Q: What does r²SCAN+rVV10 give for CsRbTlBr$_3$ [P2$_1$/m, #11]?
A: The 5p orbital population per Cs atom (occupied states) is 6.0, the occupied Cs 5p band centre relative to the VBM is -6.93 eV, the 4p orbital population per Rb atom (occupied states) is 6.0, the occupied Rb 4p band centre relative to the VBM is -9.49 eV, the 6s orbital population per Tl atom (occupied states) is 1.9 and the occupied Tl 6s band centre relative to the VBM is -3.52 eV.

Q: What does HSE06 give for CaMnSb$_3$ [Pbcm, #57]?
A: The calculated band gap E$_g$ is 0.0 eV.

Task: estimate the r²SCAN+rVV10 result for C24H16Cl2CuN2O4 [P-1].
Answer: net magnetization 0.023 T

Task: estimate the r²SCAN+rVV10 result for Rb3Ce2AcSe6 [C2/m].
Answer: average volume per atom 34 Å3/atom

Task: estimate the r²SCAN result for La$_8$Rh$_5$Pd [I-4, #82].
Answer: ħω_p 2.43 eV, √⟨v_F²⟩ 3.25 ×10⁵ m/s, product of electrical resistivity ρ and carrier mean free path λ 28.6 ×10⁻¹⁶ Ω m², lowest plasma frequency ω$_p$ 2.38 eV, ħω_p (max) 2.46 eV and ρ$_{0λ}$ along the best axis 28.3 ×10⁻¹⁶ Ω m²

Task: estimate the r²SCAN result for Sr$_2$Ag$_4$AlSn$_3$ [P-4m2, #115].
Answer: CIE L* 77, a* value 10, color parameter b* 12 and CIELAB chroma C* 15

Q: What does r²SCAN give for Ca$_2$PtZn$_2$ [C2/c, #15]?
A: The hyperbolic spectral bandwidth Δ(ħω) is 0.00 eV and the average interband contribution to Im(ε) in the 800–2500 nm range is 45.

Task: estimate the r²SCAN+rVV10 result for C₂H₂AgN₃ [P-1].
Answer: electron DOS effective mass 0.88 m0, conduction-band effective DOS at 300 K 2.1e+19 cm^-3, energy offset of the second conduction band from the first 0.29 eV, effective mass of a hole (m*$_h$) 5.5 m0, valence-band density-of-states effective mass 6.6 m0 and hole effective density of states (Nv) at 300 K 4.2e+20 cm^-3

Q: What does r²SCAN+U give for CuMnIrO$_6$ [P-1, #2]?
A: The closest Mn–O contact distance is 1.87 angstrom, the closest Ir–O contact distance is 1.89 angstrom and the closest Cu–O contact distance is 1.98 angstrom.

Task: estimate the r²SCAN result for CaLaPd$_5$Ge$_2$ [P4/mmm, #123].
Answer: average interband contribution to Im(ε) in the 800–2500 nm range 32

Task: estimate the r²SCAN result for CsMn$_2$P$_2$ [I4/mmm, #139].
Answer: 3d-projected local density of states at the Fermi level per eV per manganese atom 0.86 and 3p-projected local density of states at the Fermi level per eV per phosphorus atom 0.91

Q: What does r²SCAN give for Sc$_3$CoSi$_3$ [C2/m, #12]?
A: The ħω_p is 1.83 eV, the √⟨v_F²⟩ is 2.24 ×10⁵ m/s, the product of electrical resistivity ρ and carrier mean free path λ is 34.9 ×10⁻¹⁶ Ω m², the lowest plasma frequency ω$_p$ is 1.18 eV, the ħω_p (max) is 2.38 eV and the ρ$_{0λ}$ along the best axis is 22.2 ×10⁻¹⁶ Ω m².